Calculated properties

We ran r²SCAN on Sc₆CuAl₃ (P2₁/m) and found that its volume is 20.0 Å³/atom.

When NbOIBr₂ (C2) is calculated with r2SCAN+rVV10, the electron effective mass for density of states calculations is 7.5 m_e, the effective density of states in the conduction band at 300 K is 5.1e+20 cm^-3, the spacing of the two lowest CBs is 0.07 eV, the hole mass is 2.3 m_e, the hole DOS mass mdh is 3.0 m_e and the effective DOS Nv (T = 300 K) is 1.3e+20 cm^-3.